DFT results

Formula; Symmetry; Case; Theory; Remark; Result
SiHCl3* ⟶ SiCl3* + H* at the Ni-terminated (100) facet of δ-phase Ni2Si (lattice constants b < a < c); -; -; rev-vdW-DF2; it probably has a faster way to split; "stretched Si-H bond length in the TS geometry (bond breaking) 2.23 angstrom; transition-state imaginary-mode wavenumber with immobile slab atoms, sign dropped 232 cm⁻¹; q_Bader(ads) at the TS -0.20 e; ZPE correction to E_a,fwd -0.04 eV"
the gas-phase reaction TeCl(SH) → TeCl + SH; -; -; PBE0-D3(BJ); -; "Te-S bond distance to the departing ligand in the reactant complex 2.345 angstrom; total Wiberg-Mayer bond index to the leaving ligand 1.07; compliance-based force constant of the bond that breaks 219 N/m; q_Bader(leaving ligand) in the reactant -0.25 e; D_e to unrelaxed fragments 258 kJ/mol"
a-Al2O3 with OH coverage of 7.2 nm⁻²; -; "surface O atom (bonded to H and 2 Al; donating an H bond to Cl; 2.4 Å below the adsorbate-free surface's top heavy atom) beside intact adsorbed AlMe2Cl, surface coverage 0.90 nm⁻²"; r²SCAN+rVV10; "one small patch, and a learned potential made the glass; the surface is metastable, as it has a lower form; a bond of the surface opens"; "oxygen–hydrogen bond length 0.98 angstrom; d_min(O–Al) 1.78 angstrom; maximum O–Al bond length 1.81 angstrom; H···Cl distance of the donated hydrogen bond 2.15 angstrom"
amorphous In-Ga-Zn oxide (In:Ga:Zn = 3:1:1); -; "In atom (bonded to 5 O; to 6 O without the defect; 2.56 Å from the defect) at an O vacancy (charge +2; the missing O was bonded to 4 In; nearest metals In at 2.3 Å, In at 2.4 Å, In at 2.5 Å, In at 2.6 Å and In at 3.6 Å)"; LAK on r²SCAN geometries; "such values missed their lab check, which had only other elements; a learned potential made the glass"; C_Q (e²qQ/h) of ¹¹⁵In -217 MHz
Cl substituting for Si at the (101) twin boundary in MnP-type NiSi; -; one solute atom per 1.01 nm²; r²SCAN; not checked against measurements; minimum segregation energy over all sites, relative to a substitutional site in bulk NiSi (negative if bound) -0.63 eV
CdS (cadmium sulphide); P63mc; intrinsic I_1 fault on the (0001) plane, 3% compressive strain normal to the plane, including the work done against the constant normal stress; HSE06 on r²SCAN geometries; -; electron potential energy discontinuity at the fault, positive if higher on the cation-face side -0.058 eV
ordered Ga0.125Al0.875N; Cm; antimony replacing gallium (Sb(Ga)), alloy with ordered site occupancies; r²SCAN with HSE06 band edges; a charge may not be stable; lower end of the stable charge-state range -2 e
gaseous SiI(OMe)3; -; name: iodotrimethoxysilane; ωB97M-V//ωB97X-D3(BJ); -; "I 5p character of the orbital vacated on vertical ionization 92 %; O 2p character of the orbital vacated on vertical ionization 5 %; RMS radius of the orbital vacated by vertical ionization 1.6 angstrom"